{"formula": "(2×1) Si(100) with one hydrogen atom chemisorbed on each atom of the surface dimers", "case": "etch step (*Si)2(*SiH)SiF + HF(g) + H2O(g) → (*Si)2SiF2 + *SiH2 + H2O(g) (HF breaking the Si-Si dimer bond, with H2O as the proton's relay; doped with P; P in place of a subsurface Si, two bonds from the site), simulation cell of 1.18 nm²", "xc": "r²SCAN+rVV10", "remark": "a state is metallic, and so sensitive to the k-mesh; the saddle covers only part of the step", "change in zero-point energy from the adsorbed reactant to the transition state [eV]": -0.05, "zero-point energy difference, transition state minus isolated reactants [eV]": 0.11}
{"formula": "low-density a-InGaZnO4 model with ρ = 4.75 g·cm⁻³", "case": "O atom (bonded to 2 In, 1 Ga and 1 Zn; 3.51 Å from the defect) at an O vacancy (charge 0; the missing O was bonded to 2 In and 1 Ga; nearest metals Ga at 1.9 Å, In at 1.9 Å, In at 2.4 Å, Zn at 3.3 Å and Zn at 3.4 Å)", "xc": "LAK on r²SCAN geometries", "remark": "such values missed their lab check; a learned potential made the glass; the structure isn't a minimum in HSE06; the sign means little, as η is near 1", "¹⁷O quadrupole coupling constant (C_Q) [MHz]": -3.18}
{"formula": "monoclinic HfO2", "sg": "P21/c", "case": "interstitial Co, charge +2, spin 1/2, about Ci symmetry, nucleus: Hf with 7 O at 2.02 to 2.27 Å, 4.69 Å from the atom with the most spin, mean of 2 alike", "xc": "HSE06", "remark": "hardly checked against measurements for such a metal; the isotropic part lacks core polarization", "¹⁷⁷Hf principal hyperfine coupling constant (smallest in magnitude) [MHz]": 2.35, "intermediate-magnitude principal value of the ¹⁷⁷Hf hyperfine tensor [MHz]": 2.40, "hafnium-177 hyperfine interaction tensor eigenvalue farthest from zero [MHz]": 3.68}
{"formula": "methylated a-SiO2 representing SiOCH, with surface densities of 2.8 nm⁻² for Si-CH3 and 1.4 nm⁻² for OH", "case": "reaction O-H* + Ru(dmbd)(CO)3 → O-Ru(CO)3(dmbd·H)* (Ru(dmbd)(CO)3 = tricarbonyl(2,3-dimethylbutadiene)ruthenium) at a full inhibitor layer of (dimethylamino)trimethylsilane (bound by SiMe3(NMe2) + H* → SiC3H9* + C2H7N; 0.7 per nm²), A = 1.45 nm² per cell", "xc": "r²SCAN+rVV10", "remark": "an unconfirmed saddle; one patch of a glass that a learned potential made; the slab may have a lower form", "qB(reacting O, TS) from Bader charge analysis [e]": -1.49, "qB(reacting H, TS) from Bader charge analysis [e]": 0.33, "qB(reacting Ru, TS) from Bader charge analysis [e]": 0.97, "qB(reacting C, TS) from Bader charge analysis [e]": -0.25}
{"formula": "monoclinic ZrO2", "case": "F_i–Al_Zr pair, charge -2, on the O site with 3 Zr at 2.05 to 2.16 Å, atom: F with 3 Zr at 2.16 to 2.45 Å, 7 O at 2.39 to 2.77 Å and 1 Al at 2.74 Å, part of the defect", "xc": "r²SCAN", "ground-state q_Bader(F) [e]": -0.80}
{"formula": "substitutional Zr at the Sc site 4.9 Å below the Al/Sc-terminated Al3Sc(111) surface", "xc": "rev-vdW-DF2", "Zr z-coordinate relative to the top atoms of the clean slab (positive towards vacuum) [angstrom]": -4.92, "deviation of the zirconium atom from the regular lattice position [angstrom]": 0.00, "shortest Zr–Al distance [angstrom]": 2.90, "atoms-in-molecules (AIM) charge of zirconium [e]": 0.74, "maximum host-atom displacement Δr_max [angstrom]": 0.01}
{"formula": "W at the (10-11)[1-210] symmetric tilt boundary in hexagonal close-packed Ru", "case": "solute concentration per unit boundary area: 1.52 nm⁻²", "xc": "r²SCAN", "remark": "this method missed its lab check", "most negative segregation energy among the sites, from the most stable site in bulk Ru (negative = attractive) [eV]": -0.21}
{"formula": "the gas-phase reaction Al(NMe2) → Al + NMe2", "xc": "PBE0-D3(BJ)", "Al-N bond length to the leaving ligand in the reactant [angstrom]": 1.804, "Wiberg-Mayer bond order to the leaving group (total)": 0.97, "inverse compliance constant of the breaking bond [N/m]": 319, "net Bader charge on the leaving group in the reactant [e]": -0.82, "bond snapping energy (electronic, unrelaxed fragments) [kJ/mol]": 360}
{"formula": "F–H bond scission of HF* to F* + H* over Rh(111)", "xc": "r²SCAN+rVV10//rev-vdW-DF2", "remark": "not checked against measurements; the slab's lower magnetic state isn't used", "reaction energy with each species adsorbed separately [eV]": -0.47}
{"formula": "a-Si3N4 slab terminated by NH2 (4.3 nm⁻²) and NH (4.3 nm⁻²)", "case": "reaction N-H* + HfI4 → N-HfI3* + HI at a full inhibitor layer of acetylacetone (enol) (bound by Hacac + NH2* → C5H7O2* + NH3; 3.4 per nm²), 1.16 nm² supercell, gas pressure 10 Pa", "xc": "transition-state theory on HSE06-D3(BJ)//r²SCAN+rVV10", "remark": "not checked against measurements; from a constrained structure, not a true saddle; its edge-sharing tetrahedra may be unusually reactive; one patch of a glass that a learned potential made; other bonds change too; the slab has a lower form; with estimated vibrations", "log10 of the rate constant from the adsorbed state in s⁻¹ at 250 °C": -42.0}
{"formula": "amorphous InGaZnO_x (In/Ga/Zn molar ratio 5/1/3)", "case": "O atom (bonded to 2 In, 1 Ga and 1 Zn; 2.86 Å from the defect) (the higher in coupling of 2 such) at an O vacancy holding one H (charge +1; as H on metal; the missing O was bonded to 2 In and 1 Zn; nearest metals In at 2.1 Å, In at 2.1 Å, Zn at 2.2 Å, In at 3.2 Å and Zn at 3.2 Å)", "xc": "HSE06 on r²SCAN geometries", "remark": "such values missed their lab check; a learned potential made the glass", "¹⁷O quadrupole coupling constant (C_Q) [MHz]": 2.99}
{"formula": "beta-Ga2O3", "sg": "C2/m", "case": "Fe_i defect, lowest-energy state along the hop path", "xc": "r²SCAN", "remark": "a rival form or path lies close; not checked against measurements", "charge-state +3 relaxation volume, Fermi level pinned to the valence band edge [Å^3]": 16.4, "V_rel (q = +3, EF = CBM) [Å^3]": 38.0}
{"formula": "WF2Cl2 → WFCl2 + F (gas phase)", "xc": "ωB97M-V//ωB97X-D3(BJ)", "remark": "not checked against measurements", "ΔE_diss(0 K) [eV]": 5.03}
{"formula": "the gas-phase dissociation W(NH2) → W + NH2", "xc": "CCSD(T)//ωB97X-D3(BJ)", "remark": "not checked against measurements; includes a large, rough spin-orbit shift; a ground state's spin is unsure", "ΔE_diss(0 K) [eV]": 3.81}
{"formula": "α-Al2O3", "case": "H_i–Mg_Al pair, charge -1, spin 1/2, about C3 symmetry, nucleus: H with 1 Mg at 1.90 Å, 1 Al at 1.91 Å and 6 O at 2.03 to 2.10 Å, part of the defect and with the most spin", "xc": "HSE06", "remark": "this charge is never the stable one", "isotropic ¹H HFCC a_iso [MHz]": 1431, "¹H anisotropic hyperfine constant b (A∥ = a + 2b) [MHz]": 7.80, "Voronoi atomic spin population ρ [electrons]": 0.675, "Ns↑ − Ns↓ in the atom's PAW sphere [electrons]": 0.372, "p-projected spin magnetization within the atom's PAW sphere [electrons]": 0.001}
{"formula": "dissociation of adsorbed Mo(CH2CHCH2)2 into adsorbed Mo(CH2CHCH2)(CH2CHCH) and H on Mo(110)", "xc": "harmonic transition-state theory on rev-vdW-DF2", "remark": "this method missed its lab check on barriers", "decadic logarithm of the forward rate coefficient in s⁻¹ at 200 °C": 7.9, "decadic logarithm of the forward rate coefficient in s⁻¹ at 300 °C": 8.9, "decadic logarithm of the forward rate coefficient in s⁻¹ at 400 °C": 9.6, "log10 of the site-normalized backward rate constant in s⁻¹ at unit coverages, 300 °C": 7.8}
{"formula": "tetragonal (P4mm) PbTiO3(001) sandwiched between RuO2-terminated SrRuO3(001) electrodes under short-circuit conditions", "case": "PbO-terminated film of 17 cation planes under -2% biaxial strain, cubic perovskite SrRuO3 electrodes coherently strained to the film, sharp interfaces, monodomain", "xc": "spin-polarized r²SCAN+rVV10 on geometries relaxed without spin", "remark": "the same calculation in r2SCAN+rVV10 missed its lab check; sensitive to spin; carriers spilled into the film in r2SCAN+rVV10, so barriers and fields reflect a pinned band edge, not the interface; includes any change in the interface's bonding", "change in electron Schottky barrier height on polarization reversal (P away from minus toward the electrode) [eV]": 1.67}
{"formula": "gas-phase reaction IrI3 → IrI2 + I", "xc": "ωB97M(2)//PBE0-D3(BJ)", "remark": "not checked against measurements; a ground state's spin is unsure; spin-orbit coupling is treated only roughly", "bond strength as the dissociation enthalpy at T = 298 K [kJ/mol]": 178.1}
{"formula": "fcc Ir(111) / 4 atomic planes of fcc Al(111) / fcc Ir(111) junction", "case": "listed from the bottom up, strained by up to 2.5%, close-packed rows parallel, the two leads twinned", "xc": "PBEsol", "remark": "the same calculation in r2SCAN missed its lab check; an idealized interface; a layer is distorted or partly rebuilt", "work of adhesion between the Al and the upper Ir [J/m²]": 5.17}
{"formula": "a-TiO2 with an OH site density of 4.1 sites/nm²", "case": "HfCl4 adsorbed on a full inhibitor layer of acetylacetone (enol) (bound by Hacac + OH* → C5H7O2* + H2O; 2.0 per nm²), A = 1.46 nm² per cell", "xc": "rev-vdW-DF2//r²SCAN+rVV10", "remark": "not checked against measurements; one patch of a glass that a learned potential made", "energy change on adsorption of the intact molecule (negative if bound) [eV]": -1.61}
{"formula": "(001) face of bare monoclinic WO3", "case": "ordered monolayer of the carboxylic acid C13H10O2 (R-COOH → RCOO* + H*, R = biphenyl-4-yl, H* on a surface anion), areal density 1.84 nm⁻², 1-molecule supercell", "xc": "rev-vdW-DF2", "remark": "protons moved, so the layer isn't quite the equation's product", "mean number of surface anchoring bonds [per molecule]": 1, "adsorbate–surface O–W bond length [angstrom]": 2.25}
{"formula": "CuAu-I Ga0.5Al0.5As", "case": "Bi_As defect, alloy with ordered site occupancies", "xc": "DD-RSH-CAM", "remark": "this charge state isn't settled", "nearest-neighbour Bi–Al distance, charge state +1 [angstrom]": 2.64, "off-center distance of the Bi dopant, charge state +1 [angstrom]": 0.05}
{"formula": "adsorbed SiI2OCH(CH3)2 on the Si termination of C49-TiSi2(021) (indexed with a < c < b)", "xc": "rev-vdW-DF2", "Bader charge on the adsorbate (net) [e]": -0.24, "ΔΦ_ads at an area of 1.36 nm² per adsorbate [eV]": -0.36, "wavenumber of the stiffest harmonic adsorbate mode [cm^-1]": 3026}
{"formula": "vacancy-compensated Zn-doped wurtzite Al0.75Sc0.25N (Zn on 18.8% of cation sites, vacancies on 6.25% of N sites)", "case": "zero stress, one Al27Sc12Zn9N45 special quasirandom structure (SQS)", "xc": "PBEsol", "longitudinal sound velocity v33^D [km s⁻¹]": 7.53}